pyrite-type RhSe2 in Pa-3 by PBEsol -> lattice constant a 5.992 Å [experiment: a = 5.964 Å (C2)]